Simulation summary

Crystal; Symmetry; Case; Theory; Remark; Formation enthalpy [eV]
Mg3MoO6; R3; neutral Mo vacancy, 70-atom cell, from the pure elements; DFT (PBEsol); -; 16.80
V3Zn2N; P4132; neutral O interstitial, 24-atom cell, from the pure elements; BEEF-vdW; -; -0.29
PdAu3Cu2In3; P-62m, No. 189; neutral Vac_Cu, 27-atom simulation cell, with respect to the elemental phases; WC; doubtful: it includes the strain energy of another functional's geometry; 0.14
Zr2Pt3S5Se5; P3m1, No. 156; neutral Vac_Se (site 5 of 5), 45-atom simulation cell, with respect to the elemental phases; SOGGA; doubtful: it includes the strain energy of another functional's geometry; 2.78
In5AlAs6; Pm, No. 6; neutral As_i, 24-atom simulation cell, with respect to the elemental phases; DFT (PBEsol); -; 2.59
Hf3FeCo2; P-3m1; neutral Fe-on-Hf antisite (next to 7 Co and 1 Fe), 36-atom cell, from the pure elements; MACE-MPA-0 (machine-learned potential); -; 1.27
MgTi2C; P63/mmc; neutral Ti vacancy, 32-atom cell, from the pure elements; PET-OMat-S (machine-learned potential); -; 4.09
Ta4V2C3; P3m1, No. 156; neutral vanadium self-interstitial, 36-atom simulation cell, with respect to the elemental phases; r2SCAN meta-GGA; doubtful; 4.81
Zr4Ag; I4/mmm, No. 139; neutral Zr_i, 25-atom simulation cell, Zr-rich chemical potentials; r2SCAN meta-GGA; -; 3.92
CaPd6As4; P-6m2, No. 187; neutral Vac_As (6-fold site), 33-atom simulation cell, with respect to the elemental phases; TM; doubtful: it includes the strain energy of another functional's geometry; 1.68
Ga2SeS; Cm, No. 8; neutral Vac_Se (site 3 of 3), 36-atom simulation cell, with respect to the elemental phases; r2SCAN+D3(BJ); -; 2.97
Cd3ZnS4; Cc; neutral H interstitial, 32-atom cell, from the pure elements; HSE06 hybrid DFT; doubtful: it includes the strain energy of another functional's geometry; 2.42
Chevrel-phase EuMo6Se8; -; neutral Vac_Se (3-fold site), 30-atom simulation cell, with respect to the elemental phases; r2SCAN meta-GGA; doubtful: it includes the strain energy of another functional's geometry; 2.54
AgNCO; R-3, No. 148; neutral Vac_O, 24-atom simulation cell, with respect to the elemental phases; vdW-DF-cx; -; 0.47
Hf2Pd9Bi; P4/mmm, No. 123; neutral C_i, 24-atom simulation cell, with respect to the elemental phases; r2SCAN meta-GGA; -; 2.72
Ti2SnN; P63/mmc, No. 194; neutral Vac_N, 32-atom simulation cell, with respect to the elemental phases; HSE06 hybrid DFT; doubtful: it includes the strain energy of another functional's geometry; 3.91